crystal  space group  case  functional  remark  result  measured
TiMo2  P63/mmc  -  PET-OMat-S (machine-learned potential)  -  VRH shear modulus G 53.25 GPa; aggregate Young's modulus Y (VRH) 146.1 GPa; elastic constant C11 278.1 GPa; elastic constant C12 161.3 GPa; elastic constant C13 144.0 GPa; elastic constant C33 262.1 GPa  -
BiGaSeO6  P312  -  HSE  -  VRH shear modulus G 73.28 GPa; aggregate Young's modulus Y (VRH) 190.6 GPa; elastic constant C11 296.7 GPa; elastic constant C12 137.9 GPa; elastic constant C13 96.23 GPa; elastic constant C33 212.4 GPa  -
Pt5Pd  P4/mmm  -  PET-OMat-S (machine-learned potential)  -  VRH shear modulus G 43.59 GPa; aggregate Young's modulus Y (VRH) 123.0 GPa; elastic constant C11 305.9 GPa; elastic constant C12 171.7 GPa; elastic constant C13 217.0 GPa; elastic constant C33 258.5 GPa  -
orthorhombic CaZrO3  Pnma  -  r²SCAN  -  VRH shear modulus G 93.74 GPa; aggregate Young's modulus Y (VRH) 236.2 GPa; Voigt-Reuss-Hill Poisson ratio ν_VRH 0.260; vL (polycrystal) 7.927 km s⁻¹; speed of sound (shear waves, polycrystal) 4.516 km s⁻¹  Young's modulus = 180 GPa (ceramic)
Cu3Fe2Co  Pm  -  PET-OMat-S (machine-learned potential)  -  VRH shear modulus G 45.49 GPa; aggregate Young's modulus Y (VRH) 123.8 GPa; Voigt-Reuss-Hill Poisson ratio ν_VRH 0.361; vL (polycrystal) 4.931 km s⁻¹; speed of sound (shear waves, polycrystal) 2.301 km s⁻¹; Debye characteristic temperature from elastic data 340.4 K  -
Mg4AgAl3  P4/mmm  -  HSE  doubtful: the k-mesh, or the interpolation on it, may be too coarse  VRH shear modulus G 28.13 GPa; aggregate Young's modulus Y (VRH) 72.61 GPa; elastic constant C11 82.68 GPa; elastic constant C12 50.64 GPa  -
AgFeSnSe4  Imma  -  PET-OMat-S (machine-learned potential)  -  VRH shear modulus G 23.50 GPa; aggregate Young's modulus Y (VRH) 62.08 GPa; Voigt-Reuss-Hill Poisson ratio ν_VRH 0.321; vL (polycrystal) 3.800 km s⁻¹; speed of sound (shear waves, polycrystal) 1.952 km s⁻¹; Debye characteristic temperature from elastic data 228.8 K  -
HfTiN  P4/nmm  with the lattice vectors of HfCrN  r²SCAN  doubtful  VRH shear modulus G 128.8 GPa; aggregate Young's modulus Y (VRH) 333.7 GPa; elastic constant C33 264.6 GPa; Voigt-Reuss-Hill Poisson ratio ν_VRH 0.295; vL (polycrystal) 6.275 km s⁻¹; speed of sound (shear waves, polycrystal) 3.383 km s⁻¹  -
Co5Al3  Cmmm  -  SevenNet-l3i5 (machine-learned potential)  -  VRH shear modulus G 79.51 GPa; aggregate Young's modulus Y (VRH) 211.5 GPa; Voigt-Reuss-Hill Poisson ratio ν_VRH 0.330; vL (polycrystal) 6.794 km s⁻¹; speed of sound (shear waves, polycrystal) 3.424 km s⁻¹; Debye characteristic temperature from elastic data 506.4 K  -
SnSi5  P2/c  -  GFN1-xTB (tight binding)  -  VRH shear modulus G 39.39 GPa; aggregate Young's modulus Y (VRH) 102.2 GPa; Voigt-Reuss-Hill Poisson ratio ν_VRH 0.297; empirically predicted hardness HV 5.947 GPa; vL (polycrystal) 6.656 km s⁻¹; speed of sound (shear waves, polycrystal) 3.575 km s⁻¹  -
ZnCu7  Fm-3m  -  MACE-MPA-0 (machine-learned potential)  -  VRH shear modulus G 43.44 GPa; aggregate Young's modulus Y (VRH) 116.7 GPa; elastic constant C11 148.4 GPa; elastic constant C12 112.1 GPa; elastic constant C44 76.81 GPa; Voigt-Reuss-Hill Poisson ratio ν_VRH 0.343  -
Sr3SnSe  Pm-3m  -  AM05  -  VRH shear modulus G 19.05 GPa; aggregate Young's modulus Y (VRH) 46.92 GPa; elastic constant C11 78.80 GPa; elastic constant C12 4.27 GPa; elastic constant C44 11.73 GPa; Voigt-Reuss-Hill Poisson ratio ν_VRH 0.231  -